{"formula": "TaNbMo12", "sg": "R-3", "case": "+1.5% biaxial strain in the (0001) plane, other dimensions held", "xc": "r²SCAN", "density of electronic states g(E) within roughly 0.4 eV on either side of the Fermi level [states/eV per atom]": 0.526, "average in-plane normal stress (+ tensile, − compressive) [GPa]": 8.161}
{"formula": "CaMg5ZnCu", "sg": "C2/c", "xc": "HSE06", "density of electronic states g(E) within roughly 0.4 eV on either side of the Fermi level [states/eV per atom]": 0.392}
{"formula": "MoZrTi2Se8", "sg": "C2/m, #12", "case": "+3% biaxial strain in the (100) plane", "xc": "r²SCAN", "density of electronic states g(E) within roughly 0.4 eV on either side of the Fermi level [states/eV per atom]": 0.316, "degree of spin polarisation around E_F [%]": 63.53, "maximum local spin moment [Bohr magnetons]": 1.719}
{"formula": "Mg2Sn5S5Se2", "sg": "R3m", "case": "-1.6% biaxial strain in the (10-10) plane", "xc": "r²SCAN", "density of electronic states g(E) within roughly 0.4 eV on either side of the Fermi level [states/eV per atom]": 0.050, "strain-induced change in total energy [meV/atom]": 3.862, "average in-plane normal stress (+ tensile, − compressive) [GPa]": -1.691}
{"formula": "PtZr3Se6Te2", "sg": "P3m1", "case": "at 4.5 GPa", "xc": "LDA (VWN)", "density of electronic states g(E) within roughly 0.4 eV on either side of the Fermi level [states/eV per atom]": 0.288}
{"formula": "V2KBr6", "sg": "P-31m, #162", "case": "spins ferromagnetic", "xc": "r²SCAN", "density of electronic states g(E) within roughly 0.4 eV on either side of the Fermi level [states/eV per atom]": 0.605, "degree of spin polarisation around E_F [%]": 100, "maximum local spin moment [Bohr magnetons]": 2.345}
{"formula": "AlNi12P3", "sg": "P4/mmm, #123", "xc": "LDA", "density of electronic states g(E) within roughly 0.4 eV on either side of the Fermi level [states/eV per atom]": 0.757}
{"formula": "ReMoNb2Se8", "sg": "P3m1, #156", "case": "-3% biaxial strain in the (0001) plane, other dimensions held", "xc": "SCAN+rVV10", "density of electronic states g(E) within roughly 0.4 eV on either side of the Fermi level [states/eV per atom]": 0.539, "strain-induced change in total energy [meV/atom]": 27.30, "average in-plane normal stress (+ tensile, − compressive) [GPa]": -6.447}
{"formula": "Ru3TaO8", "sg": "R-3, #148", "xc": "GGA-PBEsol", "density of electronic states g(E) within roughly 0.4 eV on either side of the Fermi level [states/eV per atom]": 0.685}
{"formula": "BiIn2Cu2Co2Sb", "sg": "P1, #1", "xc": "GGA-PBEsol", "density of electronic states g(E) within roughly 0.4 eV on either side of the Fermi level [states/eV per atom]": 0.605}
{"formula": "SnPb5S5Te", "sg": "P3m1, #156", "xc": "LDA (VWN)", "density of electronic states g(E) within roughly 0.4 eV on either side of the Fermi level [states/eV per atom]": 0.091}
{"formula": "AlCoRhMn", "sg": "F-43m, #216", "xc": "LDA", "density of electronic states g(E) within roughly 0.4 eV on either side of the Fermi level [states/eV per atom]": 0.620, "degree of spin polarisation around E_F [%]": 78.62, "maximum local spin moment [Bohr magnetons]": 2.839}